[r2SCAN] Sn at the Σ5 (210)[001] symmetric tilt grain boundary in fcc Rh, substituting for Rh 1.8 Å from the boundary plane, one solute atom per 0.81 nm² (remark: this method missed its lab check): segregation energy ΔE_seg from a bulk Rh substitutional site (negative if bound) = -0.44 eV